DFT results

| compound | space group | case | method | result | experiment |
|---|---|---|---|---|---|
| orthorhombic SrBaF2Cl2 | Imma | -0.5% uniaxial deformation along [010] | PBE+D3(BJ) | mean electron effective mass 0.56 electron masses | - |
| trigonal Nb3ZrSi2C6 | P3m1 | - | PBE | density of states within about 0.4 eV of the Fermi level 0.292 states/eV per atom | - |
| tetragonal Ga2PAs | P-4m2 | - | WC | calculated band gap 0.7 eV | GaP0.5As0.5 (alloy, F-43m): band gap = 2.05 eV |
| CdHgS2 | P-4m2 | - | r²SCAN | mean electron effective mass 0.07 electron masses | - |